Simulation summary

| Compound | Symmetry | expt. | Theory | Remark | Result |
|---|---|---|---|---|---|
| MnFeGa | Pnma, orthorhombic | - | DFT (r2SCAN) | - | largest atomic moment 3.38 μB; magnetisation 1.691 T; size of the spin polarisation at Fermi level 27 %; lead of parallel spins over the best other order 96 meV per magnetic atom |
| Bi2In4S9(001) on InSb(110) | - | - | r²SCAN+rVV10 | - | work of separation 0.537 J/m²; shortest distance across 2.47 Å; interface dipole 0.510 eV |
| AlB2-type manganese diboride | - | ordered moment 2.6 μB (for Mn, 77 K), saturation moment per atom 0.0833 μB (AlB2 type, bulk magnetic measurements) | DFT (r2SCAN) | - | largest atomic moment 2.90 μB; magnetisation 0.00 T; size of the spin polarisation at Fermi level 0.00 %; lead of parallel spins over the best other order -212 meV per magnetic atom |
| Zn2InSbO6 | R3, rhombohedral | - | r²SCAN+rVV10 | - | work of adhesion to Ag(001) by r2SCAN+rVV10 1.41 J/m²; wetting ratio with Ag(001) by r2SCAN+rVV10 0.55 |
| bilayer with Mo0.25W0.75Se2 on top of HfS2 | - | - | HSE06 with r²SCAN's spin-orbit shift | - | theoretical lower sheet's gap 2.01 eV; theoretical upper sheet's gap 1.74 eV |
| Mo(110) on NbN(110) (rock salt structure) | - | - | r²SCAN+rVV10 | - | work of separation 4.25 J/m²; work of adhesion (at most twice the metal's surface energy) 4.25 J/m²; contact angle 74.9 degrees; spacing 1.90 Å |
| bilayer with MoS2 on top of BiClTe | - | - | HSE06 with r²SCAN's spin-orbit shift | - | theoretical lower sheet's gap 1.54 eV; theoretical upper sheet's gap 2.07 eV |
| Al(100) on ZnIn2Se4(100) | - | - | r²SCAN+rVV10 | this method failed a lab check: work of separation | work of separation 0.725 J/m² |
| NdZn(110) on MgNb2O6(010) | - | - | r²SCAN+rVV10 | - | shortest distance across 2.34 Å; interface dipole -0.477 eV |
| Na(100) on RbCaF3(100), lattice match 3 | - | - | r²SCAN+rVV10 | this method failed a lab check: work of separation | work of separation 0.314 J/m² |
| RuP2(101)/monoclinic Ga2O3(100) stack | - | - | r²SCAN+rVV10 with HSE06 band edges | - | valence offset (film less substrate) 3.48 eV; conduction offset (film less substrate) 0.360 eV |
| YSb(100) on Cu(100), lattice match 3 | - | - | r²SCAN+rVV10 | - | work of separation 1.85 J/m²; shortest distance across 2.55 Å; contact potential -0.527 eV |